Calculated properties

Compound & Symmetry & System & Functional & Remark & Overall ΔE per removed atom [eV] \\
\hline
fivefold-coordinated site on the α-AlF3 (01-12) surface & - & reaction Al* + 3 F* + 3 HBr(g) → Al vacancy + AlBr3(g) + 3 HF(g) at a top Al atom (originally bonded to 5 F), periodic surface cell, 1.92 nm² in area & RPBE//r2SCAN+rVV10 & r2SCAN+rVV10 missed its lab check on which materials etch & 3.83 \\
ScF3(100) at its fivefold site & - & reaction Sc* + 3 F* + Al(CH3)3(g) → Sc vacancy + ScF2(CH3)(g) + AlF(CH3)2(g) at a top Sc atom (originally bonded to 5 F), 1.62 nm² cell & r2SCAN+rVV10 & this method missed its lab check on which materials etch; the vacancy's form may be peculiar to r2SCAN+rVV10 & 5.90 \\
clean Y2O3(111) surface of the bixbyite phase & - & reaction Y* + 3 H(Me2amd)(g) → Y vacancy holding 3 H + Y(Me2amd)3(g) (Me2amd = N,N'-dimethylacetamidinate) at a top Y atom (originally bonded to 5 O), periodic surface cell, 1.94 nm² in area & rev-vdW-DF2//r2SCAN+rVV10 & r2SCAN+rVV10 missed its lab check on which materials etch & 0.79 \\
NiCl2 surface with (10-14) orientation & - & reaction Ni* + 2 Cl* + 2 CH4(g) → Ni vacancy + Ni(CH3)2(g) + 2 HCl(g) at a top Ni atom (originally bonded to 5 Cl), periodic surface cell, 1.44 nm² in area & HSE06-D3(BJ)//r2SCAN+rVV10 & r2SCAN+rVV10 missed its lab check on which materials etch; another spin state is close in energy & 7.14 \\
SnF4 surface with (001) orientation & - & reaction Sn* + 4 F* + NH3(g) → Sn vacancy + SnF4(NH3)(g) at a top Sn atom (originally bonded to 6 F), periodic surface cell, 1.65 nm² in area & RPBE//r2SCAN+rVV10 & not checked against measurements & 0.54 \\
Ru(0001) with a single adatom & - & reaction Ru* + HCOOH(g) → Ru(HCOO)(g) + 0.5 H2(g) at the added Ru atom (originally bonded to 3 Ru), periodic surface cell, 1.57 nm² in area & r2SCAN+rVV10 & not checked against measurements & 3.88 \\
clean In2O3(111) surface of the bixbyite phase & - & reaction In* + 3 HCl(g) + NH3(g) → In vacancy holding 3 H + InCl3(NH3)(g) at a top In atom (originally bonded to 5 O), periodic surface cell, 1.78 nm² in area & RPBE//r2SCAN+rVV10 & not checked against measurements; the last uptake includes an O atom's return to its site & -2.50 \\
bulk MgCl2 crystal & R-3m & etch reaction MgCl2(s) + Hhfac(g) → MgCl(hfac)(g) + HCl(g) & HSE06-D3(BJ)//r2SCAN+rVV10 & only r2SCAN+rVV10 has a lab check's verdict & 2.12 \\
fluorinated β-Ga2O3(010), with 11.6 F per nm² & - & reaction Ga* + 3 F* + 3 CH3OH(g) → Ga vacancy + Ga(OCH3)3(g) + 3 HF(g) at a top Ga atom (originally bonded to 3 F and 2 O), 1.37 nm² cell & RPBE//r2SCAN+rVV10 & r2SCAN+rVV10 missed its lab check on which materials etch; the surface is metastable, as it has a lower form & 3.19 \\
chlorinated (-111)-oriented slab of monoclinic HfO2 with 9.2 × 10¹⁴ chlorine atoms per cm² & - & reaction Hf* + 4 Cl* + CO(g) → Hf vacancy + HfCl4(CO)(g) at a top Hf atom (originally bonded to 4 O and 3 Cl), periodic surface cell, 1.31 nm² in area & RPBE//r2SCAN+rVV10 & not checked against measurements; includes the strain of a crowded layer; may include a rearrangement of the surface & -2.49 \\
bulk InF3 & R-3c & etch reaction InF3(s) + HI(g) → InF2I(g) + HF(g) & HSE06-D3(BJ)//r2SCAN+rVV10 & only r2SCAN+rVV10 has a lab check's verdict & 2.17 \\
bulk ZnO & P63mc & etch reaction ZnO(s) + 2 HCl(g) + 2 PEt3(g) → ZnCl2(PEt3)2(g) + H2O(g) & RPBE//r2SCAN+rVV10 & only r2SCAN+rVV10 has a lab check's verdict & -2.06 \\